## ScAlO₃ perovskite, compare: mixture
RPBE against the same mixture results
energy in RPBE above the mixture of its competing phases: 44 meV per atom